{"formula": "Pt3Tl", "sg": "Pm-3m", "xc": "optPBE-vdW", "heat of formation [eV atom⁻¹]": 0.00}
{"formula": "LaPd2Ga", "sg": "R-3m, no. 166", "xc": "TPSS", "remark": "doubtful: it includes the strain energy of another functional's geometry", "heat of formation [eV atom⁻¹]": -0.80}